Calculated properties

Calculations on the Y_C defect in diamond (C) (charge state q = 0, spin S = 1/2) with DFT-PBEsol (remark: from a small supercell, whose images affect the defect strongly; rough, as its distortion may be an artifact of one k-point) yield a minimum yttrium–carbon separation r_min of 1.93 angstrom, a distance between Y and its 2nd closest neighboring C atom of 1.94 angstrom, a d(Y–C) for the 3rd nearest C atom of 1.97 angstrom and an Y–C distance (4th nearest C atom) of 2.07 angstrom.